Calculated properties

the wet-etch step in which HCl in water breaks the Sc-O bond of the Sc2O3 cluster model Sc(OH)F(H2O)-OSc(OH)2(H2O) (3 additional explicit water molecules, 1 M preassociated etchant, incoming ligand binds to the metal first) was studied in r2SCAN-D4/SMD//B3LYP-D4 (remark: this method missed its lab check; includes the metal's uptake of water; the metal may hold too few waters; forms with a further bridge, which can be much lower, were left out), where its Gibbs energy change ΔG for forming the prereaction complex from the separated reactants at 25 °C equals -118.3 kJ mol⁻¹, its Gibbs energy change at 25 °C from the separated reactants to the first intermediate (bond uncleaved, metal bearing a new group other than water) equals -106.6 kJ mol⁻¹, its ΔG(TS2, 2 H transfers) vs. separated reactants at 25 °C equals -73.9 kJ mol⁻¹, its free energy of intermediate 2, with the bond unbroken and a new non-aqua ligand on the metal centre, relative to the isolated reactants at 25 °C equals -73.9 kJ mol⁻¹, its relative Gibbs energy of TS3 (Sc-O scission, 25 °C, separated reactants = 0) equals -67.8 kJ mol⁻¹ and its Gibbs free energy of the product complex relative to the separated reactants at 25 °C equals -98.2 kJ mol⁻¹.

a-In-Ga-Zn-O (In:Ga:Zn = 5:1:3) containing an H_i defect (charge: -1, H–In bond: 1.78 Å, H–Zn bond: 1.86 Å, nearest O to H: 2.48 Å) was studied in r²SCAN (remark: a learned potential made the glass; this method's wavenumbers just missed their lab check), where its highest harmonic vibrational frequency of H equals 1599 cm-1 and its Bader atomic charge of H equals -0.39 e.

amorphous NbN with an Nb vacancy (unweighted average over sites) was studied in PBEsol on r2SCAN geometries (remark: not checked against measurements; a learned potential made the glass; sites were chosen for an easy hop of the host's atom), where its energy barrier for a neighboring Nb atom to hop into the vacancy equals 1.53 eV.

Within CCSD(T)//PBE0-D3(BJ), the gas-phase reaction SeH(SH) → Se + H2S (remark: not checked against measurements; the saddle lies below the separated products; the products need a change of spin) is found to have a ΔH^‡(298 K), single step of 159.5 kJ mol⁻¹.

Within r²SCAN, Rh2Si (Pnma) (remark: not checked against measurements) is found to have a Si-s fraction of the projected DOS at the Fermi energy of 1 %, a Si p contribution to the projected density of states at the Fermi level of 6 %, a Rh-s fraction of the projected DOS at the Fermi energy of 2 %, a Rh p contribution to the projected density of states at the Fermi level of 1 % and a Rh-d fraction of the projected DOS at the Fermi energy of 89 %.

[Cu(CH2N5)(OH)]⁻(aq) (linear, singlet, ligand bound by 1 ring N; ligand, in any protonation state: 5-aminotetrazolate) was studied in ωB97M-V/SMD//B3LYP-D4 with 12 explicit outer waters, where its combined IAO charge of all outer-sphere H2O molecules equals -0.39 e.

An O atom (of a hydroxyl; neighbours In at 2.16 Å (which has 5 O), In at 2.33 Å (5 O), In at 2.34 Å (6 O); H at 0.967 Å; 0.97 Å from the defect) at interstitial H (charge +1; as a hydroxyl; nearest metals In at 2.7 Å, In at 2.7 Å, In at 2.7 Å, In at 2.8 Å and In at 2.9 Å) in amorphous In2O3 (a-In2O3) (convolved with a 1 eV broadening function, energies calibrated on the observed peak of ZnO) was studied in r2SCAN with a full core hole (remark: such values missed their lab check; a learned potential made the glass), where its E_onset (O K-edge, σ = 0.25 Mb) equals 533.17 eV, its center of mass of the O K-edge XAS spectrum between 528 and 548 eV equals 539.26 eV, its O K-edge XAS peak position (1st of 2 peaks) equals 535.5 eV and its absorption peak position E_peak at the O K edge (peak 2 of 2) equals 538.9 eV.

Within CCSD(T)//ωB97X-D3(BJ), the formation of SiHCl2 and SiCl4 from SiHCl3 and SiCl3 via gas-phase abstraction (remark: the same calculation in ωB97M-V missed its lab check on activation energies) is found to have a 298 K activation enthalpy for the doublet channel measured from the separated-reactant asymptote of 80.8 kJ mol⁻¹.

The 17 O atoms (those within 4 Å of the defect) at an O vacancy holding one H (charge -1; as H on metal; the missing O was bonded to 1 In, 1 Ga and 2 Zn; nearest metals In at 1.7 Å, In at 2.1 Å, Zn at 2.2 Å, Ga at 2.7 Å and Zn at 3.2 Å) in amorphous indium gallium zinc oxide with an atomic ratio of In:Ga:Zn = 1:1:2 was studied in r²SCAN (remark: not checked against measurements; a learned potential made the glass; metals trap two of the electrons, and in HSE06 such forms are almost never as stable as charge +1; includes a lasting rearrangement of the glass; without the cell's charged background, about 0.2 eV higher per unit of positive charge), where its mean initial-state chemical shift in O 1s binding energy with respect to the same sites in the defect-free host equals -0.04 eV.

Within r2SCAN on r2SCAN+rVV10 geometries, a free-standing (011) film of 8 cation layers cut from polar orthorhombic (Pca21) Hf0.5Zr0.5O2 (polar axis c, Hf and Zr in alternate planes, with 1 × (NH2⁻ added on the positive face and H⁺ added on the negative face) per 37 Å² cell) (remark: not checked against measurements; rough, as the bare film leaves this phase) is found to have an adsorption energy ΔE_ads of NH3 on the bare slab, normalized per pair of surface charges added (negative if stabilizing) of -0.399 eV.

a short-circuited Rh(001)/PbTiO3(001)/Rh(001) capacitor with a tetragonal P4mm film (17 cation planes thick, ending in PbO, fcc Rh strained to fit the film, abrupt single-domain model) was studied in spin-polarized r2SCAN+rVV10 on geometries relaxed without spin (remark: the same calculation in r2SCAN+rVV10 missed its lab check; includes any change in the interface's bonding), where its ferroelectric modulation of the electron barrier height (polarisation away from minus towards the electrode) equals 0.22 eV.

Within LAK on r2SCAN geometries, a Zn atom (bonded to 4 O at 1.94 to 2.10 Å) (the lower in coupling of 2 such) in InGaZnO4 in a low-density amorphous state at 5.24 g/cm³ (non-defective cell, melt-quench realization 6) (remark: such values missed their lab check; a learned potential made the glass; the sign means little, as η is near 1) is found to have a ⁶⁷Zn quadrupolar coupling constant C_Q of 17.6 MHz.

One impact of a neutral 14.3 eV Xe atom on bare Pt(111) slab (incidence angle 45° from the surface normal, impact parameters 1.69 and 0.41 Å to two top-layer Pt atoms, slab at 0 K) was studied in r2SCAN molecular dynamics (remark: one trajectory, not a mean), where its kinetic energy of all atoms neither sputtered nor reflected at the end of the run (308 fs) equals 2.45 eV, its increase in potential energy at the end of the 308 fs run equals 2.17 eV and its accumulated damping loss E_damp to the surrounding solid at the last time step (t = 308 fs) equals 1.10 eV.

The Pt interstitial (Pt(i)) in beta-N4Si3 (charge +1, spin 1/2, about Ci symmetry, nucleus: Si with 4 N at 1.71 to 1.77 Å, 2.84 Å from the atom with the most spin, mean of 2 alike) was studied in PBEsol on HSE06 geometries (remark: the isotropic part lacks core polarization), where its ²⁹Si isotropic hyperfine coupling constant equals -1.22 MHz and its axial component b of the ²⁹Si hyperfine tensor (A∥ = a + 2b) equals -0.53 MHz.

Within harmonic transition-state theory on optB88-vdW//rev-vdW-DF2, the reaction Cu(acac)2* → Cu(acac)* + acac* on Al-terminated θ-CuAl2(001) precovered with 5.5 CH3 per nm² (1.83 nm² cell, acac: acetylacetonate) (remark: the same calculation in rev-vdW-DF2 missed its lab check on clean surfaces' barriers; a bond is so stretched that an adsorbate may be little more than its pieces; the layer rearranges into a higher form than its reference, and a lower one may exist; the saddle has no imaginary mode on a rigid slab; the surface itself rearranges; may be too fast, as any rise to the separated fragments isn't counted) is found to have a log10 of the forward rate constant in s⁻¹ at 200 °C of 7.4, a log10 of the forward rate constant in s⁻¹ at 300 °C of 8.4 and a log10 of the forward rate constant in s⁻¹ at 400 °C of 9.1.

the fourth intermediate in the aqueous cleavage of the Ge-O bond of GeCl3-OGeH3 (a cluster model of GeO2) by H2O2 (keeping its O-O bond) (3 further explicit waters, etchant at 1 mol/L, associative path; at this point: adduct) was studied in ωB97M-V/SMD//B3LYP-D4, where its WBI of the Ge–O bond to the leaving group equals 0.45, its IAO atomic charge at the Ge centre equals 1.25 e and its IAO charge q(O) of the leaving atom equals -0.76 e.

Within rev-vdW-DF2, Co/Si-terminated CoSi(100) with one Si atom 4.4 Å below the surface replaced by Mo is found to have a z(Mo) − z(top atoms of clean surface) of -4.30 Å, a Mo displacement from the ideal lattice site of 0.15 Å, a distance from the molybdenum atom to its nearest cobalt neighbor of 2.38 Å, a distance from the molybdenum atom to its nearest silicon neighbor of 2.68 Å, a Bader net atomic charge Q(Mo) of 0.66 e and a maximum displacement of the host atoms of 0.26 Å.

Within HSE06 on r2SCAN+rVV10 geometries, monoclinic (P21/c) Hf0.5Zr0.5O2 with La on 6.25% of the cation sites and compensating vacancies on 1.56% of the O sites (clamped to the polar phase's (111) plane at -3% biaxial strain, in its own lowest orientation, one quasi-random Hf15Zr15La2O63 cell) (remark: not checked against measurements) is found to have a film energy relative to the polar orthorhombic phase (Pca2_1) film of 16.6 meV per formula unit.

Within r2SCAN ΔSCF, the As-N pair (As(Si)–N(Si)) in Si (charge 0, atom: As with 3 Si at 2.38 Å, part of the defect) (remark: such values missed their lab check; one k-point can split like atoms by about 0.3 eV) is found to have a ΔE_B(As 3d) relative to As_Si (q = +1) of -1.33 eV, an initial-state term of ΔE_B(As 3d) (reference: As on the Si site, defect charge +1) of -1.39 eV and a final-state relaxation contribution to the As 3d BE shift (reference: As on the Si sublattice at charge +1) of 0.06 eV.

Within r2SCAN-D4//ωB97X-D3(BJ), gaseous HOCH2CH2OH (name: ethylene glycol) is found to have an adiabatic ionization potential of 9.20 eV.

Within optB88-vdW//rev-vdW-DF2, CHNH* → CH* + NH* on Ni-terminated δ-Ni2Si(100) (lattice parameters b < a < c) (remark: not checked against measurements) is found to have a reaction energy for separately adsorbed reactants and products of 0.42 eV.

Within scalar-relativistic r2SCAN, an isolated pair of neutral O and Y atoms (lowest electronic state found, positive if the Y end is positive) is found to have a dipole moment at a separation of 0.45 Å of 0.70 D, a dipole moment at a separation of 0.5 Å of 0.74 D, a dipole moment at a separation of 0.6 Å of 0.46 D, a dipole moment at a separation of 0.7 Å of 1.19 D, a dipole moment at a separation of 0.8 Å of 0.49 D and a dipole moment at a separation of 0.9 Å of -4.26 D.

Within LAK on r2SCAN geometries, an O atom (bonded to 2 In and 1 Ga; to 3 In and 1 Ga without the defect; 2.80 Å from the defect) at an O vacancy holding two H (charge 0; as two H on metals; the missing O was bonded to 2 In, 1 Ga and 1 Zn; nearest metals Ga at 2.0 Å, In at 2.4 Å, Zn at 2.4 Å, In at 2.5 Å and In at 3.2 Å) in amorphous indium gallium zinc oxide with an atomic ratio of In:Ga:Zn = 4:1:1 (remark: such values missed their lab check; a learned potential made the glass) is found to have a C_Q (e²qQ/h) of ¹⁷O of 4.62 MHz.

(cyclopentadienyl)tris(dimethylamido)hafnium adsorbed on a full inhibitor layer of 1-hexyne (bound by BuCCH → C6H9* + ½ H2; 5.4 per nm²), less one molecule per cell, on bare W(110) (1.48 nm² cell) was studied in transition-state theory on optB88-vdW//r2SCAN+rVV10 (remark: not checked against measurements; with estimated vibrations), where its 150 °C rate constant for desorption as the intact molecule, as log10(k/s⁻¹) equals 10.7 and its 250 °C rate constant for desorption as the intact molecule, as log10(k/s⁻¹) equals 12.3.